Simulation summary

compound  symmetry  case  theory  calculated Eg [eV]
PdNi4  I4/mmm  (100) surface, 8.9 Å film  PBEsol  0.00
HfZrSi4C6  Cm  -  r2SCAN  0.66